Computed values

## Mg₂SrP₂O₈ (space group R-3)
MACE-MPA-0 (machine-learned potential) results
polycrystalline shear modulus in the Voigt-Reuss-Hill approximation: 45.22 GPa
Hill-averaged Young's modulus: 110.0 GPa
second-order elastic constant C11: 200.9 GPa
second-order elastic constant C12: 70.20 GPa
second-order elastic constant C13: 31.88 GPa
second-order elastic constant C33: 52.00 GPa

## Ga₅Mn₂Ti (space group I4/mmm)
PET-OMat-S (machine-learned potential) results
polycrystalline shear modulus in the Voigt-Reuss-Hill approximation: 59.02 GPa
Hill-averaged Young's modulus: 149.6 GPa
second-order elastic constant C11: 167.9 GPa
second-order elastic constant C12: 75.87 GPa
second-order elastic constant C13: 77.22 GPa
second-order elastic constant C33: 167.4 GPa

## Ir₅Sc₄Y (space group P4/mmm)
GGA-PBEsol results
polycrystalline shear modulus in the Voigt-Reuss-Hill approximation: 83.13 GPa
Hill-averaged Young's modulus: 215.2 GPa
second-order elastic constant C11: 302.1 GPa
second-order elastic constant C12: 85.18 GPa
second-order elastic constant C13: 128.0 GPa
second-order elastic constant C33: 285.6 GPa

## spinel cadmium aluminum oxide, under an applied pressure of 4 GPa
WC results
polycrystalline shear modulus in the Voigt-Reuss-Hill approximation: 64.72 GPa
Hill-averaged Young's modulus: 175.2 GPa
second-order elastic constant C11: 244.9 GPa
second-order elastic constant C12: 177.7 GPa
second-order elastic constant C44: 100.1 GPa